DFT results

Within r²SCAN+rVV10, trigonal HgMgSe2 (P3m1) is found to have an electron density of states mass of 0.090 m_e, an effective density of conduction states at 300 K of 6.8e+17 per cm³, a distance to the next conduction band of 2.37 eV, a hole mass of 0.90 m_e, a hole density of states mass of 1.7 m_e and an effective density of valence states at 300 K of 5.6e+19 per cm³.

tetragonal Pt3YSb (I4mm) was studied in r2SCAN, where its volume equals 20 Å³ per atom.

tetragonal Ru4SmB4 (I4_1/acd) was studied in r2SCAN, where its mean Bader charge (Sm) equals 1.64 e, its mean Bader charge (Ru) equals -0.16 e and its mean Bader charge (B) equals -0.25 e.

Within r2SCAN, cubic GaCoMo (F-43m) is found to have a r2SCAN gap without the coupling of 0.07 eV.